First-principles data

Formula  Space group  Case  Method  Remark  Result
Mg substituting for one Pd atom at a depth of 3.9 Å in Pd(100)  -  -  rev-vdW-DF2  -  Mg z-coordinate relative to the top atoms of the clean slab (positive towards vacuum) -3.87 Å; off-site displacement of Mg 0.01 Å; Mg–Pd nearest-neighbour distance 2.75 Å; atoms-in-molecules (AIM) charge of magnesium 1.54 e; maximum host-atom displacement Δr_max 0.04 Å
2H-WS2 (P63/mmc) with 6.25% of the S atoms replaced by P (2.3×10²¹ cm⁻³)  -  bulk layered crystal, periodic array of neutral dopants, at the undoped r2SCAN+rVV10 lattice, no spin-orbit coupling  LAK on r2SCAN+rVV10 geometries  not checked against measurements  valence band maximum relative to the Fermi level in the undoped crystal with the same hole density and a uniform neutralising background 0.765 eV
B1 MgO with 1 substitutional Be on the Mg sublattice per 16-formula-unit supercell  -  (111) film clamped to the lattice of NbN, space group Cm, pseudocubic axes a ≤ b ≤ c  DFT-LDA  not checked against measurements  length of lattice vector a 4.259 Å; unit-cell dimension b 4.270 Å; lattice parameter c 4.270 Å; Vf.u. 19.36 Å³; maximum deviation from 90° of the angles between lattice vectors 2.7 °
gas-phase reaction CH3C(O)CHO → CH3CO + HCO  -  -  a collision-limit estimate on CCSD(T)//PBE0-D3(BJ) with Lindemann falloff  not checked against measurements  log10 of an upper bound on the rate constant in s⁻¹ at 300 °C, in 100 Pa of N2 -9.1
o-HfO2 (Pca2₁, polar)  -  clamped to the polar phase's (101) plane at -3% biaxial strain, in its own lowest orientation  r2SCAN meta-GGA  not checked against measurements  total energy difference with respect to the Pca2_1 ferroelectric film 0.0 meV per formula unit
gas-phase reaction InH2(SiH3) → InH(SiH3) + H  -  -  a collision-limit estimate on ωB97M-V//PBE0-D3(BJ)  not checked against measurements  log10 of an upper bound on the high-pressure rate constant in s⁻¹ at 200 °C -16.9; log10 of an upper bound on the high-pressure rate constant in s⁻¹ at 300 °C -11.2; log10 of an upper bound on the high-pressure rate constant in s⁻¹ at 400 °C -7.2
T-phase (P42/nmc) Hf0.5Zr0.5O2 (101) film with 5 layers of metal ions and vacuum on both sides  -  indexed on a 3.6 × 3.6 × 5.2 Å cell, Hf and Zr in alternate planes, with 4 × (O added as a peroxide) on each face per 45 Å² cell  r2SCAN+rVV10  not checked against measurements  E_rel of the parent crystal (reference: bulk monoclinic P21/c) 94.9 meV per cation
Ru2Al3  I4/mmm  Cl_i defect  LAK + defect scattering theory  not checked against measurements  direction-averaged residual resistivity per atomic percent in the dilute limit 58.8 μΩ cm per at.%
an SnS-type monolayer of SnTe  -  in a form with no polar shift, on the polar form's lattice  DFT-LDA  not checked against measurements; it has no polar well  ΔE vs. the polar structure 0.00 meV per 4-atom cell
otherwise clean GaN(10-10)  -  reaction Ga(CH3)2* → GaCH3* + CH3* (decomposition of an adsorbed fragment; the group's CH3 moves to a surface Ga atom that is three or more bonds from its site, and its Ga atom bonds to a surface N atom that is two bonds from its site) at two bonded surface atoms (Ga-H and N-Ga(CH3)2), 1.32 nm² cell  r2SCAN+rVV10  -  ZPE contribution to the activation energy -0.03 eV; ΔE_ZPE of the reaction 0.00 eV
O vacancy near the amorphous Al2O3/amorphous In3GaZn2O8 interface  -  2.4 Å into the amorphous In3GaZn2O8 from interface 2, total charge 0, reaction: the O vacancy + H2 → 2 H on its cations  r2SCAN+rVV10 + transition-state theory with a kT/h prefactor  one path at one site in one model; not checked against measurements  log10(k_forward [s⁻¹]), ZPE included, at 125 °C -2.5; log10(k_forward [s⁻¹]), ZPE included, at 400 °C 4.0; log10 kr (s⁻¹, ZPE-corrected, T = 125 °C) 3.1; log10 kr (s⁻¹, ZPE-corrected, T = 400 °C) 7.4
the gas-phase dissociative ionization e⁻ + HtBu-amd → CH3C(NH)NC(CH3)3⁺ (rearranged) + tBu + 2 e⁻  -  parent molecule: N,N'-di-tert-butylacetamidine  B2GP-PLYP-D3(BJ)//ωB97X-D3(BJ)  this method's mean absolute error is over its lab check's limit  thermochemical threshold Eth(0 K) 8.46 eV